First-principles data

baddeleyite-type HfO2, C–W defect pair (CO–WHf), charge -2, spin 1, on the O site with 4 Hf at a mean 2.20 Å, about C1 symmetry, nucleus: Hf with 6 O at 2.08 to 2.30 Å and 1 C at 2.10 Å, 3.88 Å from the atom with the most spin by PBEsol on HSE06 geometries (remark: hardly checked against measurements for such a metal; the isotropic part lacks core polarization) → isotropic ¹⁷⁷Hf hyperfine coupling a 15.0 MHz, axial ¹⁷⁷Hf hyperfine coupling b (A∥ = a + 2b) 1.61 MHz
ordered Hf0.5Zr0.5O2 [Pc], La–Y defect pair (LaZr–YHf), polar orthorhombic phase, Hf and Zr in alternate (001) planes, charge -1, spin 1/2, about C1 symmetry, nucleus: Hf with 7 O at 2.01 to 2.34 Å, 2.06 Å from the atom with the most spin by r2SCAN on HSE06 geometries (remark: this charge is never the stable one; the isotropic part lacks core polarization) → isotropic ¹⁷⁷Hf hyperfine coupling a -20.8 MHz, axial ¹⁷⁷Hf hyperfine coupling b (A∥ = a + 2b) -0.88 MHz
hafnon (HfSiO4), Y–H defect pair (Y_{Hf}–H_{i}), charge -1, spin 1/2, about C1 symmetry, nucleus: Hf with 8 O at 2.09 to 2.33 Å, 4.07 Å from the atom with the most spin by PBEsol on HSE06 geometries (remark: this charge is never the stable one; the isotropic part lacks core polarization) → isotropic ¹⁷⁷Hf hyperfine coupling a 22.2 MHz, axial ¹⁷⁷Hf hyperfine coupling b (A∥ = a + 2b) 1.77 MHz